DFT results

formula & space group & theory & remark & heat of formation [eV/atom] & measured \\
\hline
tetragonal ordered Ba$_{0.75}$Ca$_{0.25}$HN & I4mm & PBEsol+D3 & - & -0.95 & - \\
tetragonal Zr$_2$CuZn & P4/mmm & HSE & - & -0.17 & - \\
trigonal ordered Hf$_{0.5}$Zr$_{0.5}$SeTe & P3m1 & r²SCAN+rVV10 & - & -1.28 & - \\
tetragonal MgSc$_2$Sn & P4/mmm & LAK & - & -0.36 & - \\
K2MgSiTe4 & I-4 & DFT-LDA & - & -0.67 & - \\
rhombohedral Al$_3$B$_2$P$_3$As$_2$ & R3m & optB86b-vdW & doubtful: it includes the strain energy of another functional's geometry & -0.23 & - \\
orthorhombic TaNb$_2$W$_2$Ru & Cmmm & PET-OMAD-S (machine-learned potential) & - & -0.04 & - \\
LuSbO4 & C2/c & r²SCAN & - & -2.56 & - \\
monoclinic ordered PbSe$_{0.8}$Te$_{0.2}$ & C2/m & BLYP & - & -0.59 & - \\
PtGaGe & F-43m & HSE & - & -0.57 & - \\
HgCu3S3Te & R3m & r²SCAN & - & -0.18 & - \\
hexagonal CuYIn & P6$_3$/mmc & DFT-LDA & - & -0.44 & - \\
orthorhombic YCu$_3$Si$_2$ & Cmmm & r²SCAN & - & -0.41 & - \\
NiAs-type NbS & P6$_3$/mmc & GGA-PBEsol & - & -1.11 & - \\
pyrite-type MgO$_2$ & - & r²SCAN+D3(BJ)-ATM & - & -1.91 & formation enthalpy -148.9 kcal/mol, or -2.152 eV/atom (298 K) \\
fergusonite LaNbO$_4$ & C2/c & AM05 & doubtful: it includes the strain energy of another functional's geometry & -3.12 & - \\
tetragonal ordered LiIn$_{0.5}$Ga$_{0.5}$Te$_2$ & I-4 & optB88-vdW & doubtful: it includes the strain energy of another functional's geometry & -0.64 & - \\
trigonal Cr$_2$SiMoC$_4$ & P3m1 & BLYP & doubtful: it includes the strain energy of another functional's geometry & 0.20 & - \\
trigonal CaScCu$_2$Al$_2$ & P-3m1 & GGA-PBEsol & - & -0.34 & - \\
tetragonal SrHfAu$_2$ & P4/mmm & SevenNet-l3i5 (machine-learned potential) & - & -0.57 & - \\
tetragonal SrIrNiP$_2$ & I-4m2 & MACE-MPA-0 (machine-learned potential) & - & -0.78 & - \\
TlSe-type KInS$_2$ & I4/mcm & PET-OMAD-S (machine-learned potential) & - & -0.94 & - \\
tetragonal MgSi$_4$ & I4/m & r²SCAN & - & 0.40 & - \\
rhombohedral Cd$_4$SnTe$_5$ & R-3m & r²SCAN & - & -0.39 & - \\
Cu2ZnGeS2Se2 & Fmm2, orthorhombic & HSE & - & -0.53 & - \\
tetragonal Zn$_2$PdNi & P4/mmm & r²SCAN & - & -0.39 & - \\
monoclinic ordered Rb$_{0.5}$K$_{0.5}$TlBr$_{0.5}$Cl$_{1.5}$ & Pm & DFT-LDA & - & -1.54 & - \\
tetragonal Zr$_2$AuCu & I4/mmm & PET-OMat-S (machine-learned potential) & doubtful: it relaxed to a cell whose proportions differ from the given one's by over 8% & -0.29 & - \\
trigonal Ba$_3$HfSnPbO$_9$ & P3m1 & DFT-LDA & doubtful: it includes the strain energy of another functional's geometry & -2.85 & - \\
orthorhombic K$_2$Na$_2$TiTe$_4$ & C222 & DFT-LDA & doubtful: it includes the strain energy of another functional's geometry & -0.84 & - \\
tetragonal Rb$_2$BiOF$_5$ & I4mm & SevenNet-0 (machine-learned potential) & - & -2.13 & - \\
trigonal AgGaSe$_2$ & P3m1 & PET-OMat-S (machine-learned potential) & - & -0.34 & AgGaSe2 (I-42d): formation enthalpy -239.4 kJ/mol (298 K, EMF) \\